Compound  Space group  Theory  Result
MoFe4Ni  F-43m, No. 216  r2SCAN  Drude plasma frequency 3.37 eV; Fermi-surface rms average of v_F 2.57 ×10⁵ m/s; ρλ 12.5 ×10⁻¹⁶ Ω m²; transport spin polarization P_t -30 %
NiAuF  Pmn21, No. 31  HSE06  calculated E_g 0.00 eV
SrMg2Ni2  I4/mmm, No. 139  r2SCAN  E_form -0.01 eV atom⁻¹
CrRh5Pt6  Immm, No. 71  r2SCAN  average volume of chromium atoms by Bader partitioning 9.3 Å^3; average volume of rhodium atoms by Bader partitioning 13.7 Å^3; average volume of platinum atoms by Bader partitioning 16.0 Å^3
Ag6MnCl12  R-3, No. 148  r²SCAN+U+rVV10  m(Ag) -0.24 μB; m(Mn) 4.13 μB
HfZr2C3  P-3m1  r2SCAN  Drude plasma frequency 3.37 eV; Fermi-surface rms average of v_F 6.69 ×10⁵ m/s; ρλ 30.8 ×10⁻¹⁶ Ω m²; lowest plasma frequency ω_p 3.34 eV; maximum Drude plasma frequency 3.38 eV; product of bulk resistivity and mean free path (ρ_0λ) along the optimal axis 30.5 ×10⁻¹⁶ Ω m²
Sr4RhCuZn2  P-6m2, No. 187  r²SCAN+rVV10  V/N 32.1 Å³ per atom
YRhBN  P4/nmm, No. 129  r2SCAN  interband ε_2 averaged over 800–2500 nm 21
Ag5Ga  C2/m  r2SCAN  mean Bader charge on silver atoms -0.05 e; mean Bader charge on gallium atoms 0.25 e
LiPb2InO6  R3, No. 146  r²SCAN shifted to the HSE06 gap  ordinary-ray index of refraction at a wavelength of 589 nm 2.63; c-axis refractive index at 589 nm 2.69
LaAu9Sn2  R-3m, No. 166  r2SCAN  color coordinate L* 81; CIE 1976 a* coordinate 0.00; b* 2; colour coordinate C* (CIELAB) 2
KCaBiBr6  P-31c, No. 163  r²SCAN+rVV10  potassium electric field gradient (V_zz) 0.041 ×10²¹ V/m²; quadrupole asymmetry parameter for potassium 0.00; unsigned quadrupole coupling constant (QCC) of K 0.059 MHz; highest K NQR frequency 0.030 MHz; calcium electric field gradient (V_zz) 0.177 ×10²¹ V/m²; quadrupole asymmetry parameter for calcium 0.00
uranium antimonide  R-3m, No. 166  r²SCAN+rVV10  uranium 6d density of states at the Fermi energy per eV per uranium atom 0.25; uranium 5f density of states at the Fermi energy per eV per uranium atom 0.29; antimony 5s density of states at the Fermi energy per eV per antimony atom 0.001; antimony 5p density of states at the Fermi energy per eV per antimony atom 0.039
LaAlSi  I-4m2, No. 119  r2SCAN  reflectance trough wavelength 470 nm; minimum reflectance of the dip 43 %
CeAl2AmO6  Imm2, No. 44  r²SCAN+U  aluminum electric field gradient (V_zz) -0.29 ×10²¹ V/m²; quadrupole asymmetry parameter for aluminum 0.68; unsigned quadrupole coupling constant (QCC) of Al 1.02 MHz; highest Al NQR frequency 0.284 MHz
Sc2HfSi2  P4/mbm, No. 127  r2SCAN  ε_2 at 3 eV excluding the intraband (Drude) term 11; ε_2 at 5 eV excluding the intraband (Drude) term 8.8